DFT results

When the (010) surface of CsTmSiS4 in P212121 (ending in half a plane of S over S, from the bulk band edges) is calculated with r2SCAN+rVV10 (remark: 4f levels left out), the electron affinity is 2.89 eV.

When a (001)-oriented surface of Ca2O(SO4) in No. 12 (outermost layer O, subsurface OS, from the bulk band edges) is calculated with DFT (r2SCAN), the electron affinity is 2.33 eV.